Computed values

crystal  case  method  remark  result
gas-phase reaction IrHF5 → IrF4 + HF  -  CCSD(T)//PBE0-D3(BJ)  not checked against measurements  ΔH_rxn at 298 K -211.0 kJ mol⁻¹
bare monoclinic WO3(001)  ordered monolayer of the carboxylic acid C11H5F17O2 (R-COOH → RCOO* + H*, R = 1H,1H,2H,2H-perfluorodecyl, H* on a surface anion), 3.69 molecules per nm², 2 per cell  BEEF-vdW on rev-vdW-DF2 geometries  this kind of calculation missed its lab check; such changes were mostly too negative; protons moved, so the layer isn't quite the equation's product  work function shift relative to the uncoated surface, from the vacuum potential step in the absence of band bending -0.59 eV
gas-phase negative ion formation via e⁻ + SbHBr₂ → SbHBr⁻ + Br  -  B2GP-PLYP-D3(BJ)//ωB97X-D3(BJ)  not checked against measurements  thermochemical onset at 0 K 1.08 eV
zinc-blende aluminum phosphide  F at an interstitial site (Fᵢ)  DD-RSH-CAM  -  nearest-neighbour F–P distance, charge state +1 1.73 Å; nearest-neighbour F–Al distance, charge state -1 2.07 Å
free-standing (011) slab of polar orthorhombic (Pca21) ZrO₂ with 8 cation layers  polar axis c, at -1.5% biaxial strain, with 1 × (OH⁻ added on the positive face and H⁺ added on the negative face) per 37 Å² cell  r²SCAN+rVV10  not checked against measurements  relaxation of the metal-layer spacing d_7,8 compared with the bulk crystal (first layer on the positive side of the polarization) -8.3 %
ring-opening step cyclo[CH(O)CHCHCHCH]* -> CHCHCHCHCHO* on the Ni(111) surface  -  harmonic transition-state theory on optB88-vdW//rev-vdW-DF2  the same calculation in rev-vdW-DF2 missed its lab check on barriers  log10 of the forward rate constant in s⁻¹ at 200 °C 7.1; log10 of the forward rate constant in s⁻¹ at 300 °C 8.2; log10 of the forward rate constant in s⁻¹ at 400 °C 9.0; log10 kr (s⁻¹) for the reverse reaction at 300 °C 5.6
In-Ga-Zn oxide (amorphous, 10:1:1 metal atomic ratio)  In atom (neighbours O at 2.13, 2.16, 2.23, 2.23 and 2.51 Å; H at 1.85 Å; nearest metal In at 3.27 Å; 1.85 Å from the defect) at an O vacancy holding one H (charge -1; as H on metal; the missing O was bonded to 3 In; nearest metals In at 2.1 Å, In at 2.1 Å, In at 3.1 Å, In at 3.6 Å and Ga at 3.7 Å)  r2SCAN meta-GGA  not checked against measurements; a learned potential made the glass; it may ionize in a larger cell; metals trap two of the electrons, and in HSE06 such forms are almost never as stable as charge +1; includes a lasting rearrangement of the glass; without the cell's charged background, about 0.2 eV higher per unit of positive charge; with the core hole its sign may differ  In 1s XPS binding energy shift (initial-state approximation) referenced to the mean of all In sites in the defect-free film 0.12 eV; In 1s binding energy shift in the initial-state approximation, relative to the same atom without the defect 0.18 eV
the gas-phase dissociative ionization e⁻ + WSCl3 → WCl3⁺ + S + 2 e⁻  -  r²SCAN-D4//ωB97X-D3(BJ)  not checked against measurements; a ground state's spin is unsure  thermochemical onset at 0 K 13.24 eV
SiH₂F₂* → SiHF₂* + H* on the Si-terminated tetragonal MoSi₂(112) surface  -  harmonic transition-state theory on rev-vdW-DF2  this method missed its lab check on barriers; the barrier may be too low, as DFT didn't follow the whole path  log10 of the forward rate constant in s⁻¹ at 200 °C 7.4; log10 of the forward rate constant in s⁻¹ at 300 °C 8.0; log10 of the forward rate constant in s⁻¹ at 400 °C 8.5; common logarithm of the rate constant of the back reaction in s⁻¹ per site, at 300 °C and unit coverages 0.0; log10 of the reaction probability per incident gas molecule at 300 °C -5.1
pseudomorphic Co film on the bare Ti-terminated TiN(111) surface  1 monolayer  r²SCAN+rVV10  the slab's magnetism may be an artefact  workfunction 3.95 eV; d_min(first layer–Ti_sub) 2.51 Å; first-layer Bader charge per atom -0.61 e; absolute value of the Hirshfeld-projected spin moment per atom, top layer 1.75 Bohr magnetons; top-layer d-band center, εd − EF -1.50 eV
gaseous butane  C atom (bonded to 2 H and 2 C; one of 2 alike), isolated molecule  r²SCAN+rVV10  -  bond length d(C-H) 1.10 Å; bonded C–C distance 1.52 Å
bare Ru(0001)  Mo(C6H6)2 adsorbed, 1.01 nm² cell, gas at 10 Pa  transition-state theory on optB88-vdW//r²SCAN+rVV10  not checked against measurements; a structure isn't fully relaxed; crowded by its periodic images; the adsorbed molecule has a nearly broken bond  log10 θeq of the intact molecule at 250 °C, neglecting reactions 0.0
N adatom layer on CoAl(110) terminated by both Al and Co atoms  0.91 nm² cell  r²SCAN+rVV10//rev-vdW-DF2  not checked against measurements; the slab's lower magnetic state isn't used  ΔEf per adsorbate at 1.1 nm^-2 vs. N₂(g), mean -0.97 eV
AlN(0001) with 0.75 ML NH₂ + 0.25 ML NH₃ on the surface Al atoms  dicarbonyl(methylcyclopentadienyl)(nitrosyl)molybdenum adsorbed, 1.00 nm² cell  transition-state theory on HSE06-D3(BJ)//r²SCAN+rVV10  not checked against measurements; the polar slab has an unscreened field  activation energy for molecular desorption from the Arrhenius equation at 250 °C 0.63 eV; lg(k_des/s⁻¹), molecular desorption, T = 150 °C 10.2; lg(k_des/s⁻¹), molecular desorption, T = 250 °C 11.7; lg(k_des/s⁻¹), molecular desorption, T = 350 °C 12.6
electron-impact cracking of CrOBr gas to CrO⁺ + Br + 2e⁻  -  PBE0-D3(BJ)//ωB97X-D3(BJ)  not checked against measurements  thermochemical onset at 0 K 11.88 eV
W (110), bare  ZrCl4 adsorbed, 1.13 nm² cell  RPBE//r²SCAN+rVV10  not checked against measurements; the adsorbed molecule has a nearly broken bond  E_ads of the molecule (negative = bound) -1.08 eV